Crystal	Space group	System	Functional	Remark	Result	measured
K2O2	C2/m	-	r²SCAN+rVV10	-	magnetization M 0.0 μB per atom	-
KBi	Pmma	-	vdW-DF-cx	-	density 6.03 g cm⁻³; formation energy ΔE_cp relative to the most competing phases 14 meV per atom; electronic DOS g(E_F) 0.32 per eV per atom	-
MgNiP2	P21/c	-	r²SCAN with independent particles and r²SCAN's gap, at long wavelengths	-	Δn(ω→0) in the IPA 1.933; index of refraction n(λ → ∞) at the independent-particle level 4.46	-
LaPt3Cu2	P6/mmm	element: La	PET-MAD, harmonic (on a structure that the potential relaxed and DFT didn't)	-	wavenumber of the lowest-lying q = 0 optical phonon computed with an ML potential (negative for an unstable mode) 37 cm^-1; maximum phonon frequency at Γ from a machine-learned interatomic potential (no NAC) 266 cm^-1; lowest phonon frequency at cell-doubling wavevectors from a machine-learning potential (negative if imaginary) -8 cm^-1; most negative phonon frequency (MLIP, 0 if no imaginary modes) -8 cm^-1; highest phonon frequency from a machine-learned interatomic potential 275 cm^-1	-
SrSnP	P4/nmm	-	r2SCAN	-	r2SCAN electron-phonon resistivity at 300 K in the lowest-resistivity direction 34.03 μΩ cm	-
La2PtO2	P-3m1	-	r2SCAN	-	V/N 20 Å3/atom	-
InSnSeBr	P4/nmm	-	HSE06	-	computed E_gap 1.1 eV	-
Sc2Ti2NbC2N3	R-3m	-	PBEsol	-	E_f -1.5 eV per atom	-
Li2Cd2Sn	P4/mbm	-	PBEsol	-	magnetization M 0.0 μB per atom	-
Ca2Mg2Hg	I4/mmm	-	PBEsol, harmonic	-	lowest non-acoustic phonon frequency at Γ using the PBEsol functional (negative values denote imaginary modes) 76 cm^-1; PBEsol wavenumber of the highest mode at q = 0 with no LO-TO correction 210 cm^-1; lowest cell-doubling zone-boundary phonon frequency from PBEsol (imaginary frequencies given as negative) 33 cm^-1; PBEsol frequency of the most unstable phonon mode (negative, or 0 if no mode is unstable) 0 cm^-1; maximum phonon frequency (PBEsol) 215 cm^-1; average phonon frequency (PBEsol) 130 cm^-1	-
Cs2PbClF3	I4mm	-	PBEsol	-	V/N 28 Å3/atom	-
CsAgO2	Cmcm	-	an independent-particle absorption spectrum (r²SCAN+rVV10, shifted to HSE06's gap)	-	589 nm birefringence 0.703; RI at 589 nm 2.09; computed absorption onset offset E_onset − E_g 0.34 eV	-
ordered SbOI0.5Cl0.5	P-1	-	r2SCAN	-	magnetization M 0.0 μB per atom	-
LiCaFeAs2	P21/c	-	r²SCANh	-	r2SCANh band gap 1.21 eV; difference between the direct and fundamental band gaps (r2SCANh) 0.00 eV	-
Pb2MgWO6	Fm-3m	-	HSE06	-	computed E_gap 3.6 eV	-
SrLa2Ti3O10	Cmcm	-	r2SCAN	-	magnetization M 0.0 μB per atom	-
Ti3AuO	Pm-3m	-	r²SCAN+rVV10	-	V/N 14 Å3/atom	-
Cs2Se3	Imm2	-	HSE06	-	computed direct band gap 2.04 eV	-
AlHfF7	P21	-	r2SCAN	-	Debye-averaged speed of sound 3.93 km/s; highest acoustic velocity v_max over all propagation directions 7.17 km/s; lowest elastic wave velocity along any direction 2.71 km/s; Z_ac (polycrystalline) 31.8 MRayl; minimum lattice thermal conductivity at 300 K (Cahill model) 1.21 W/m·K	-
RbPt2B2	C2/m	-	PBEsol	-	magnetization M 0.0 μB per atom	-
PbBiAsTe	Pmm2	-	vdW-DF3-opt2	-	V/N 32 Å3/atom	-
LiGeBr3	R-3	-	r²SCAN+rVV10	without LO-TO splitting	highest-frequency Γ mode without LO–TO splitting 249 cm^-1	-
Si3P2	C2/m	-	r2SCAN	-	V/N 23 Å3/atom	-
brucite Mg(OH)2	P-3m1	-	DD-RSH-CAM	-	computed excess of the smallest direct bandgap over the fundamental bandgap at the DD-RSH-CAM level 0.00 eV	-
BaBi	P63/mmc	-	PBE	-	magnetization M 0.0 μB per atom	-
Sn2OF2	C2/m	gap: G0W0, wavelength: 589, thickness: 500	r²SCAN with independent particles and G0W0's gap	-	spread in the absorption edge across light polarizations 0.38 eV; absorption coefficient at 589 nm 0.00 per μm; ε_∞ (IPA) 3.77; Abbe number 21.0	-
CoNi3P12	R-3	-	r2SCAN	-	density 4.30 g cm⁻³; formation energy ΔE_cp relative to the most competing phases 10 meV per atom; cohesive energy per atom 4.07 eV per atom; electronic DOS g(E_F) 0.42 per eV per atom	-
HgTeO3	Aem2	-	r²SCAN+rVV10	-	E_f -0.8 eV per atom	HgTeO3 (phase not stated): formation enthalpy = -441.62 kJ/mol
AgSbSe2	Fd-3m	-	r2SCAN	-	electron effective mass m* 0.19 m_0	-
NaAlSi3O8	P-1	-	HSE06	-	computed direct band gap 6.90 eV; density 2.58 g cm⁻³; formation energy ΔE_cp relative to the most competing phases -11 meV per atom	density = 2.6 g/cm³ (albite, specific gravity)
H3BO3	P-1	-	r²SCAN+D4	-	computed direct band gap 6.99 eV	-
Li4AgH3	R-3m	-	r²SCAN, from the optical spectrum	-	intraband plasma frequency 4.40 eV	-